DD-RSH-CAM gives the point defect Co(Al) in monoclinic YAl3N4 (Cm) (ordered-alloy cell, site 2a, N coordination number 4, mean interatomic distance to these N atoms 1.96 Å) a d_min(Co–N), q = +2 of 1.90 Å, a distance of the Co atom from the lattice site, charge +2 of 0.11 Å, a d_min(Co–N), q = 0 of 1.95 Å, a distance of the Co atom from the lattice site, charge 0 of 0.04 Å, a d_min(Co–N), q = -1 of 2.09 Å and a distance of the Co atom from the lattice site, charge -1 of 0.01 Å.